Relaxed structures from a DFT study of these cases:
- C on O's site with added H near the interface of amorphous HfO2 on amorphous InGa3Zn2O8
- C on O's site near the interface of amorphous HfO2 on amorphous InGa3Zn2O8

They can include metastable forms and reference structures, such as a clean host or a free molecule. Learned potentials proposed many of the starting structures, and made any amorphous part.

A periodic cell (CGa30HHf40In10O159Zn20, charge +1), relaxed in r2SCAN:
261
Lattice="11 0 0 0 11 0 0 0 25.96" pbc="T T T"
O 6.306 8.349 0.012
Ga 0.894 4.822 0.181
O 0.672 1.328 0.383
Ga 1.831 9.336 0.519
O 4.535 5.72 0.741
O 4.25 10.975 0.679
O 0.57 8.018 0.808
O 3.457 8.433 0.909
Zn 4.772 1.861 1.008
O 10.3 5.782 0.954
In 9.753 2.413 1.06
O 7.689 9.941 1.33
Zn 7.271 0.832 1.676
O 1.853 5.478 1.689
O 7.209 5.826 1.711
Zn 7.106 7.942 1.796
In 9.806 9.775 1.767
O 1.079 10.341 1.915
Ga 1.426 1.263 2.129
O 6.235 2.591 2.137
Zn 5.728 4.553 2.079
Ga 4.493 9.745 2.097
O 3.191 1.984 2.281
Ga 0.514 6.741 2.261
O 9.097 7.741 2.257
O 9.38 0.809 2.401
O 0.631 2.999 2.414
In 3.478 6.75 2.443
Ga 8.933 5.535 2.495
O 8.931 3.658 2.559
Zn 2.646 3.828 2.696
O 5.221 8.05 2.847
O 5.748 0.027 3.002
O 1.696 7.807 3.199
O 4.253 4.887 3.387
O 3.332 10.078 3.52
Zn 7.572 2.794 3.613
O 10.63 5.742 3.569
Zn 3.996 0.908 3.748
Ga 1.468 9.612 3.711
Ga 0.231 4.031 3.925
O 10.365 9.584 3.922
O 1.177 0.704 4.075
O 8.224 6.034 4.242
In 10.067 0.791 4.398
In 9.141 7.896 4.418
Ga 6.847 10.616 4.397
O 7.19 8.824 4.499
O 1.963 4.184 4.63
Ga 5.493 7.902 4.688
O 8.023 1.06 4.831
O 3.481 6.91 4.893
O 6.659 3.63 5.042
O 10.339 2.92 5.088
Ga 3.483 5.078 5.161
O 4.098 1.646 5.501
Ga 7.274 5.239 5.529
O 5.933 6.463 5.711
O 1.613 9.361 5.683
Ga 2.793 8.043 6.139
O 6.251 10.897 6.08
In 1.565 0.673 6.179
Zn 5.233 3.054 6.161
O 10.551 0.114 6.432
O 9.756 7.758 6.418
O 4.595 8.709 6.351
C 3.593 0.943 6.661
Ga 7.556 1.066 6.771
O 4.074 4.492 6.836
Zn 10.933 9.187 6.75
Ga 10.402 3.329 6.86
Ga 4.804 10.44 7.087
O 7.938 5.185 7.282
O 10.551 5.037 7.436
Zn 5.712 7.297 7.393
H 3.592 1.637 7.504
O 8.971 2.3 7.514
O 6.315 2.259 7.563
O 0.565 2.102 7.706
Ga 9.095 6.599 7.662
O 2.042 7.394 7.694
O 8.387 10.802 7.934
Ga 10.034 0.736 8.241
Zn 0.924 5.89 8.33
O 7.446 7.666 8.256
In 7.671 3.576 8.679
O 0.284 9.842 8.686
O 5.79 10.388 8.665
Ga 4.24 4.63 8.77
O 4.603 6.591 8.816
Ga 7.454 9.455 8.875
Zn 1.752 2.577 9.05
Zn 5.543 1.447 9.163
O 3.686 2.883 9.16
O 10.207 6.95 9.253
O 3.587 9.149 9.345
Ga 2.961 7.331 9.371
O 6.005 4.582 9.598
Ga 1.948 9.89 9.585
O 2.352 5.522 9.661
O 2.011 0.62 10.059
O 9.918 1.077 10.112
O 7.185 2.039 10.107
Ga 10.55 8.728 10.054
In 6.345 6.618 10.183
O 8.856 9.404 10.228
O 8.838 4.166 10.444
O 1.467 8.187 10.498
O 6.396 8.792 10.502
Ga 4.886 9.899 10.608
Ga 9.532 5.864 10.7
O 4.867 0.72 10.784
O 1.162 3.081 10.81
Ga 8.299 0.898 11.031
Zn 0.484 0.621 11.23
In 3.361 2.01 11.218
O 8.147 6.876 11.199
Ga 1.849 4.788 11.464
Zn 7.19 3.441 11.57
O 3.563 4.043 11.682
O 10.981 5.33 11.652
O 5.042 6.7 11.807
Ga 7.867 8.819 11.751
O 0.06 9.669 11.843
In 10.233 3.152 12.024
O 7.601 10.696 12.243
O 4.342 9.357 12.281
O 8.35 2.093 12.511
Ga 4.747 5.093 12.52
Ga 1.124 8.137 12.513
O 2.063 6.43 12.761
O 0.005 1.362 12.935
O 2.847 1.015 12.959
O 6.224 4.137 12.989
Zn 5.575 8.099 13.142
O 1.328 3.844 13.321
O 10.529 7.469 13.328
O 7.485 8.224 13.412
Zn 10.353 10.439 13.491
Zn 3.457 10.263 13.645
O 9.707 4.231 13.781
Hf 0.206 5.597 13.846
Hf 7.403 0.842 14.106
Hf 1.647 2.084 14.112
O 2.078 8.676 14.07
O 4.259 5.303 14.341
Zn 8.869 7.482 14.537
O 5.741 2.055 14.724
Hf 3.146 6.979 14.7
O 8.883 10.69 14.748
O 4.868 8.017 14.943
Hf 5.647 4.038 15.069
O 0.44 10.702 15.087
O 8.511 2.168 15.329
O 1.615 5.738 15.326
O 6.09 10.639 15.265
O 3.119 2.583 15.499
O 3.247 10.66 15.523
O 7.258 5.081 15.579
O 10.024 6.003 15.573
O 0.53 2.106 15.793
Hf 9.073 4.141 15.781
Hf 9.954 0.856 16.109
Hf 4.607 1.009 16.127
O 7.933 7.904 16.169
Hf 1.546 9.473 16.18
Hf 6.149 8.883 16.424
O 2.689 7.691 16.601
O 10.974 8.118 16.726
O 5.378 3.956 17.049
O 10.935 4.122 16.989
Hf 0.661 6.218 17.071
Hf 1.847 3.004 17.179
O 5.454 7.198 17.526
O 10.082 10.401 17.521
O 5.953 1.216 17.621
O 8.42 4.292 17.695
Hf 6.826 5.648 17.808
Hf 9.118 8.51 17.756
O 9.53 1.849 17.882
O 3.489 1.864 17.889
O 4.916 9.729 17.909
O 7.463 9.707 17.907
O 2.129 10.118 17.915
O 2.161 4.856 17.997
Hf 3.671 8.093 18.439
O 1.043 1.826 18.608
O 8.215 6.858 18.686
Hf 5.28 2.847 18.815
Hf 10.048 3.66 18.873
O 10.733 5.768 18.881
O 1.645 7.526 18.986
Hf 6.402 10.943 19.229
Hf 10.059 0.439 19.269
Hf 2.664 0.509 19.337
O 6.052 4.787 19.418
O 10.126 8.433 19.551
O 3.832 6.47 19.679
O 6.918 2.099 19.803
Hf 1.777 5.639 19.923
O 4.625 0.936 19.999
O 3.251 9.426 20.099
O 8.354 10.807 20.13
O 8.834 4.528 20.232
O 0.761 10.798 20.189
O 0.711 3.926 20.318
O 4.173 3.44 20.428
Hf 9.458 6.493 20.437
O 9.828 2.109 20.471
Hf 0.955 8.777 20.519
O 6.136 9.734 20.934
O 2.358 1.61 21.151
Hf 4.747 5.317 21.173
Hf 7.649 3.235 21.292
O 0.409 6.785 21.263
O 8.053 7.672 21.319
Hf 0.551 2.312 21.521
O 2.66 5.58 21.745
Hf 8.098 9.614 21.811
Hf 4.365 9.03 21.866
O 10.266 9.463 21.929
Hf 4.217 2.001 21.997
O 6.647 4.88 21.973
O 5.298 7.165 22.023
O 2.28 8.429 22.155
O 6.238 2.121 22.507
O 9.145 5.685 22.453
O 4.229 10.949 22.521
O 4.252 3.96 22.898
Hf 7.245 6.649 22.937
O 8.711 2.797 22.961
O 0.485 3.478 23.126
Hf 1.636 6.747 23.076
O 0.418 0.928 23.223
O 7.205 8.68 23.498
O 8.666 10.738 23.496
Hf 10.663 10.139 23.733
Hf 9.655 4.377 23.884
O 3.181 1.705 24.016
O 0.31 8.181 23.96
O 4.285 8.909 24.021
Hf 7.109 2.182 24.407
O 3.109 6.339 24.41
O 0.327 5.774 24.522
O 5.804 5.935 24.463
Hf 1.28 2.16 24.648
Hf 3.931 10.851 24.552
O 6.067 0.287 24.708
O 8.5 6.524 24.722
Hf 4.154 4.457 24.782
O 1.92 10.278 24.924
O 8.038 3.9 25.085
Hf 7.494 9.929 25.149
Hf 4.649 7.433 25.348
O 5.423 2.975 25.415
Hf 10.198 7.333 25.404
O 10.693 3.473 25.517
O 2.35 3.793 25.488
O 9.609 9.394 25.513
Zn 7.203 5.466 25.808
O 8.22 1.249 25.875

A periodic cell (CGa30HHf40In10O159Zn20, charge +1), relaxed in r2SCAN:
261
Lattice="11 0 0 0 11 0 0 0 25.96" pbc="T T T"
O 6.276 8.425 0.028
Ga 0.871 4.868 0.229
O 0.619 1.337 0.34
Ga 1.848 9.382 0.549
O 4.29 10.999 0.663
O 4.529 5.762 0.782
Zn 4.799 1.905 0.949
O 0.53 8.118 0.861
O 10.296 5.867 0.975
O 3.457 8.466 0.981
In 9.754 2.439 1.063
O 7.76 9.959 1.31
Zn 7.305 0.847 1.682
O 1.844 5.584 1.724
O 7.212 5.898 1.713
Zn 7.146 8.002 1.757
In 9.865 9.839 1.792
O 1.097 10.422 1.921
Ga 1.429 1.336 2.07
O 3.179 2.053 2.122
Zn 5.699 4.594 2.061
Ga 4.502 9.792 2.104
O 6.235 2.639 2.167
O 0.607 3.087 2.295
Ga 0.543 6.862 2.313
O 9.121 7.838 2.35
O 9.396 0.85 2.477
O 8.97 3.754 2.55
Ga 8.933 5.64 2.499
Zn 2.616 3.853 2.641
In 3.482 6.778 2.586
O 5.824 0.047 2.929
O 5.25 8.088 2.905
O 1.721 7.981 3.253
O 4.208 4.854 3.385
O 3.392 10.276 3.513
Zn 4.181 1.119 3.645
Zn 7.628 2.851 3.596
O 10.633 5.842 3.591
Ga 1.56 9.812 3.735
Ga 0.097 4.049 3.825
O 1.194 0.846 4.029
O 10.523 9.64 4.065
O 8.197 6.104 4.266
Ga 6.809 10.658 4.41
In 10.114 0.799 4.524
In 9.245 7.922 4.48
O 1.815 3.967 4.6
Ga 5.732 7.886 4.674
O 7.291 8.918 4.652
O 8.04 0.986 4.89
O 3.139 6.633 4.922
O 10.138 2.982 4.986
O 3.854 2.292 5.087
O 6.815 3.512 5.165
Ga 3.371 4.824 5.157
Ga 7.29 5.202 5.532
O 5.862 6.35 5.624
In 2.038 1.59 5.85
O 5.874 0.234 5.881
O 1.94 9.567 5.891
Zn 5.231 2.997 6.142
Ga 2.814 7.887 6.138
O 4.643 8.552 6.153
O 10.613 0.286 6.548
O 9.802 7.88 6.468
Ga 7.447 1.137 6.702
Zn 10.99 9.369 6.688
Ga 10.317 3.415 6.756
Ga 4.602 10.321 6.845
C 2.642 10.641 6.783
O 4.067 4.489 6.865
O 0.97 2.741 7.249
O 7.889 5.194 7.296
O 10.471 5.157 7.271
Zn 5.644 7.168 7.345
O 6.234 2.242 7.626
O 8.995 2.318 7.558
Ga 9.091 6.615 7.63
O 1.961 7.447 7.705
O 8.163 10.801 7.858
Ga 9.841 0.564 8.222
O 7.37 7.625 8.181
H 3.812 2.473 8.272
Zn 0.869 5.882 8.259
O 5.616 10.233 8.413
In 7.59 3.592 8.696
Ga 4.103 4.803 8.749
O 0.233 9.817 8.676
Ga 2.086 10.352 8.658
O 4.482 6.753 8.84
Ga 7.336 9.381 8.817
Zn 1.356 2.606 9.029
O 3.5 2.96 9.044
Zn 5.78 1.087 9.147
O 10.136 6.878 9.225
O 5.873 4.632 9.513
Ga 2.748 7.438 9.454
O 2.344 5.48 9.578
O 3.257 9.223 9.636
O 1.889 0.781 9.814
O 9.924 1.015 10.038
Ga 10.625 8.672 10.027
O 7.194 1.984 10.12
O 8.849 9.341 10.132
In 6.256 6.636 10.163
O 8.775 4.15 10.44
O 6.325 8.85 10.444
O 4.733 0.648 10.64
O 1.222 7.766 10.604
Ga 9.491 5.849 10.696
Ga 4.699 9.812 10.687
O 1.114 3.113 10.794
Ga 8.353 0.875 11.043
Zn 0.519 0.375 11.109
In 3.238 1.95 11.127
O 8.073 6.857 11.154
Ga 1.823 4.805 11.421
Zn 7.246 3.416 11.605
O 3.535 3.985 11.574
O 10.923 5.266 11.679
Ga 7.86 8.806 11.679
O 5.03 6.646 11.851
O 0.04 9.586 11.851
In 10.268 3.108 12.059
O 7.627 10.672 12.226
O 4.476 9.333 12.415
O 8.381 2.062 12.518
Ga 4.701 5.007 12.496
Ga 1.088 8.014 12.487
O 0.008 1.248 12.787
O 2.074 6.286 12.793
O 2.802 0.909 12.871
O 6.199 4.079 12.969
Zn 5.653 8 13.199
O 1.282 3.694 13.326
O 10.545 7.368 13.387
O 7.551 8.219 13.372
Zn 10.37 10.406 13.472
Zn 3.416 10.197 13.649
O 9.689 4.17 13.824
Hf 0.224 5.495 13.878
O 2.069 8.584 14.046
Hf 7.397 0.777 14.112
Hf 1.577 1.908 14.099
O 4.261 5.212 14.337
Zn 8.896 7.447 14.529
O 5.721 2.007 14.732
Hf 3.157 6.908 14.705
O 8.921 10.656 14.739
O 4.901 7.91 14.979
O 0.541 10.795 15.044
Hf 5.703 4.001 15.056
O 8.458 2.115 15.345
O 6.111 10.591 15.269
O 1.645 5.652 15.359
O 3.038 2.42 15.488
O 3.275 10.562 15.527
O 7.307 5.036 15.588
O 10.059 5.931 15.617
O 0.397 2.197 15.74
Hf 9.113 4.069 15.824
Hf 9.945 0.846 16.105
Hf 4.597 0.954 16.133
O 7.947 7.865 16.16
Hf 1.542 9.447 16.171
Hf 6.16 8.845 16.429
O 2.686 7.663 16.598
O 10.979 8.093 16.704
O 5.381 3.961 17.04
Hf 1.826 2.985 17.147
O 10.951 4.108 17.066
Hf 0.674 6.191 17.081
O 10.136 10.376 17.492
O 5.959 1.214 17.611
O 5.472 7.191 17.566
O 8.429 4.272 17.735
Hf 9.13 8.488 17.747
Hf 6.843 5.628 17.809
O 9.523 1.833 17.877
O 3.497 1.865 17.887
O 4.926 9.733 17.894
O 7.487 9.694 17.894
O 2.147 10.077 17.905
O 2.18 4.822 18.01
Hf 3.676 8.089 18.435
O 1.048 1.77 18.552
O 8.235 6.847 18.693
Hf 5.276 2.842 18.804
Hf 10.055 3.65 18.91
O 10.751 5.768 18.913
O 1.657 7.518 18.994
Hf 10.084 0.418 19.245
Hf 6.417 10.946 19.215
Hf 2.684 0.494 19.321
O 6.089 4.766 19.434
O 10.137 8.443 19.548
O 3.838 6.457 19.673
O 6.922 2.102 19.798
Hf 1.787 5.626 19.924
O 4.637 0.938 19.989
O 3.272 9.424 20.096
O 8.369 10.809 20.109
O 0.783 10.792 20.186
O 0.74 3.899 20.317
O 8.872 4.535 20.293
O 4.192 3.449 20.439
O 9.869 2.08 20.453
Hf 9.465 6.515 20.456
Hf 0.971 8.775 20.52
O 6.144 9.755 20.926
O 2.375 1.604 21.129
Hf 4.746 5.336 21.181
Hf 7.602 3.275 21.28
O 0.413 6.795 21.28
O 8.055 7.7 21.327
Hf 0.568 2.286 21.517
O 2.665 5.597 21.753
Hf 8.107 9.645 21.803
Hf 4.381 9.052 21.875
O 10.275 9.476 21.935
Hf 4.215 2.02 22.002
O 6.642 4.92 21.996
O 5.296 7.189 22.022
O 2.294 8.446 22.154
O 6.229 2.155 22.512
O 9.139 5.754 22.51
O 4.246 10.974 22.529
O 8.71 2.818 22.925
O 4.245 3.985 22.912
Hf 7.235 6.7 22.961
O 0.497 3.49 23.111
Hf 1.644 6.772 23.084
O 0.448 0.95 23.229
O 7.168 8.742 23.478
O 8.68 10.774 23.49
Hf 10.681 10.166 23.736
Hf 9.688 4.374 23.845
O 3.187 1.737 24.028
O 0.351 8.219 23.977
O 4.284 8.927 24.039
Hf 7.12 2.228 24.396
O 3.11 6.372 24.43
O 0.322 5.806 24.53
O 5.793 5.985 24.491
Hf 1.286 2.211 24.65
Hf 3.943 10.871 24.558
O 6.099 0.336 24.711
Hf 4.148 4.502 24.788
O 8.455 6.697 24.774
O 1.949 10.302 24.947
O 8.045 3.976 25.029
Hf 7.513 9.957 25.132
O 5.451 3.035 25.407
Hf 10.211 7.375 25.402
Hf 4.629 7.466 25.403
O 10.686 3.525 25.517
O 2.339 3.849 25.512
O 9.634 9.446 25.499
Zn 7.227 5.518 25.808
O 8.225 1.329 25.901

A periodic cell (CGa30HHf40In10O159Zn20, charge +1), relaxed in r2SCAN:
261
Lattice="11 0 0 0 11 0 0 0 25.96" pbc="T T T"
O 6.268 8.413 0.028
Ga 0.87 4.86 0.217
O 0.598 1.321 0.335
Ga 1.844 9.365 0.55
O 4.325 10.978 0.669
O 4.525 5.751 0.779
O 0.521 8.106 0.85
Zn 4.801 1.899 0.936
O 10.279 5.862 0.969
O 3.456 8.447 0.974
In 9.746 2.428 1.062
O 7.743 9.956 1.3
Zn 7.291 0.832 1.692
O 1.832 5.564 1.715
O 7.21 5.886 1.706
Zn 7.136 7.991 1.759
In 9.851 9.828 1.777
O 1.077 10.403 1.92
Ga 1.41 1.319 2.065
O 3.159 2.042 2.076
Zn 5.69 4.591 2.058
Ga 4.527 9.754 2.095
O 6.221 2.629 2.182
O 0.597 3.063 2.307
Ga 0.529 6.842 2.298
O 9.105 7.851 2.36
O 9.401 0.828 2.476
Ga 8.921 5.622 2.497
O 8.962 3.736 2.557
In 3.477 6.772 2.564
Zn 2.623 3.831 2.67
O 5.266 8.069 2.908
O 5.825 0.025 2.966
O 1.707 7.949 3.237
O 4.208 4.861 3.395
O 3.386 10.216 3.489
Zn 4.135 1.056 3.574
Zn 7.621 2.833 3.603
O 10.606 5.837 3.578
Ga 1.553 9.777 3.723
Ga 0.093 4.052 3.817
O 1.208 0.817 4.034
O 10.537 9.617 4.112
O 8.181 6.088 4.265
In 10.129 0.789 4.513
In 9.22 7.914 4.484
Ga 6.799 10.671 4.466
O 1.807 4.072 4.579
Ga 5.71 7.88 4.697
O 7.27 8.924 4.695
O 8.057 0.994 4.89
O 3.22 6.719 4.918
O 3.769 2.219 4.986
O 10.168 2.971 4.991
O 6.839 3.479 5.209
Ga 3.348 4.909 5.166
Ga 7.294 5.19 5.549
O 5.862 6.331 5.629
In 2.043 1.52 5.894
Zn 5.138 2.984 5.944
O 1.964 9.546 5.904
O 5.914 0.309 5.957
Ga 2.859 7.903 6.194
O 4.692 8.57 6.221
O 10.619 0.291 6.549
O 9.827 7.856 6.462
Zn 0.008 9.364 6.622
Ga 7.514 1.19 6.721
Ga 10.386 3.383 6.757
O 4.052 4.46 6.831
C 2.657 10.608 6.81
Ga 4.628 10.354 6.902
O 1.015 2.714 7.262
O 7.888 5.235 7.314
O 10.434 5.09 7.391
Zn 5.637 7.092 7.369
O 8.961 2.331 7.512
O 6.064 2.299 7.591
Ga 9.073 6.665 7.661
O 1.98 7.411 7.724
O 8.167 10.816 7.856
H 5.897 3.142 8.069
O 7.356 7.668 8.17
Ga 9.896 0.434 8.261
Zn 0.861 5.86 8.299
O 5.6 10.365 8.487
O 0.211 9.822 8.663
Ga 2.107 10.309 8.682
In 7.9 3.665 8.776
Ga 4.084 4.621 8.766
Ga 7.287 9.427 8.828
O 4.488 6.615 8.857
Zn 1.677 2.597 8.99
O 3.696 2.805 9.122
Zn 5.51 1.263 9.23
O 10.137 6.904 9.245
O 5.999 4.543 9.396
Ga 2.78 7.373 9.473
O 2.327 5.431 9.594
O 3.312 9.164 9.603
O 1.932 0.715 9.847
O 9.894 1.019 10.032
O 7.18 2.025 10.029
Ga 10.629 8.694 10.05
In 6.264 6.581 10.138
O 8.835 9.354 10.123
O 6.305 8.816 10.435
O 8.85 4.17 10.554
O 1.242 7.778 10.602
Ga 4.699 9.794 10.716
O 1.115 3.082 10.754
Ga 9.54 5.902 10.757
O 4.821 0.617 10.86
Ga 8.294 0.873 10.999
Zn 0.522 0.427 11.11
In 3.279 1.954 11.146
O 8.069 6.853 11.139
Ga 1.825 4.751 11.425
Zn 7.18 3.381 11.585
O 3.536 3.989 11.646
O 10.97 5.282 11.691
Ga 7.84 8.804 11.661
O 5.064 6.622 11.832
O 0.046 9.595 11.838
In 10.262 3.105 12.042
O 7.591 10.668 12.199
O 4.386 9.236 12.412
O 8.338 2.052 12.484
Ga 4.692 5.024 12.538
Ga 1.101 8.012 12.489
O 10.974 1.254 12.792
O 2.095 6.301 12.821
O 2.765 0.899 12.875
O 6.206 4.092 12.973
Zn 5.649 7.985 13.193
O 1.278 3.692 13.316
O 10.532 7.359 13.357
O 7.545 8.216 13.358
Zn 10.359 10.407 13.455
Zn 3.403 10.198 13.64
O 9.695 4.171 13.813
Hf 0.237 5.493 13.878
Hf 7.378 0.777 14.088
Hf 1.552 1.903 14.097
O 2.034 8.589 14.079
O 4.281 5.225 14.375
Zn 8.893 7.443 14.516
O 5.701 2.006 14.72
Hf 3.15 6.914 14.715
O 8.907 10.661 14.714
O 4.899 7.914 14.978
O 0.531 10.813 15.038
Hf 5.728 4 15.057
O 8.435 2.119 15.327
O 6.1 10.591 15.258
O 1.651 5.64 15.37
O 3.007 2.404 15.491
O 3.272 10.555 15.525
O 7.324 5.041 15.588
O 10.067 5.93 15.611
O 0.355 2.22 15.729
Hf 9.129 4.062 15.818
Hf 9.922 0.848 16.089
Hf 4.584 0.954 16.123
O 7.947 7.872 16.147
Hf 1.528 9.455 16.164
Hf 6.156 8.845 16.42
O 2.675 7.664 16.605
O 10.974 8.093 16.7
O 5.391 3.956 17.037
Hf 1.812 2.986 17.143
O 10.952 4.115 17.073
Hf 0.677 6.196 17.083
O 10.132 10.376 17.477
O 5.948 1.209 17.604
O 5.473 7.187 17.561
O 8.432 4.27 17.73
Hf 9.126 8.487 17.739
Hf 6.844 5.624 17.805
O 9.51 1.832 17.867
O 3.489 1.869 17.887
O 4.926 9.726 17.895
O 7.486 9.696 17.886
O 2.144 10.077 17.902
O 2.181 4.816 18.015
Hf 3.674 8.086 18.431
O 1.035 1.767 18.546
O 8.236 6.846 18.686
Hf 5.27 2.838 18.798
Hf 10.048 3.647 18.908
O 10.751 5.766 18.916
O 1.653 7.513 18.994
Hf 10.078 0.416 19.232
Hf 6.411 10.941 19.205
Hf 2.678 0.492 19.314
O 6.087 4.763 19.43
O 10.135 8.443 19.542
O 3.836 6.456 19.672
O 6.916 2.097 19.791
Hf 1.783 5.62 19.922
O 4.631 0.933 19.986
O 3.265 9.422 20.093
O 8.364 10.804 20.102
O 0.774 10.793 20.183
O 0.734 3.894 20.32
O 8.867 4.535 20.291
O 9.861 2.076 20.445
O 4.189 3.444 20.435
Hf 9.464 6.513 20.452
Hf 0.968 8.774 20.513
O 6.138 9.749 20.918
O 2.371 1.599 21.126
Hf 4.744 5.331 21.174
Hf 7.598 3.268 21.273
O 0.409 6.795 21.279
O 8.051 7.695 21.322
Hf 0.562 2.275 21.511
O 2.662 5.593 21.75
Hf 8.098 9.641 21.796
Hf 4.376 9.047 21.869
O 10.264 9.471 21.931
Hf 4.212 2.012 21.995
O 6.639 4.914 21.992
O 5.292 7.183 22.02
O 2.291 8.443 22.151
O 6.226 2.149 22.506
O 9.138 5.749 22.51
O 4.242 10.966 22.528
O 8.709 2.808 22.917
O 4.24 3.975 22.905
Hf 7.231 6.694 22.955
O 0.494 3.473 23.11
Hf 1.641 6.77 23.077
O 0.448 0.936 23.225
O 7.157 8.736 23.471
O 8.67 10.771 23.487
Hf 10.667 10.16 23.729
Hf 9.689 4.362 23.836
O 3.187 1.728 24.031
O 0.349 8.218 23.973
O 4.28 8.919 24.035
Hf 7.122 2.22 24.389
O 3.104 6.36 24.426
O 0.316 5.799 24.522
O 5.787 5.973 24.485
Hf 1.283 2.196 24.649
Hf 3.948 10.864 24.558
O 6.099 0.331 24.7
Hf 4.142 4.488 24.78
O 8.442 6.701 24.77
O 8.045 3.971 25.019
O 1.96 10.3 24.961
Hf 7.502 9.945 25.127
O 5.454 3.029 25.404
Hf 10.204 7.366 25.389
Hf 4.625 7.453 25.389
O 10.682 3.518 25.517
O 2.333 3.838 25.498
O 9.621 9.437 25.493
Zn 7.224 5.509 25.799
O 8.212 1.33 25.911
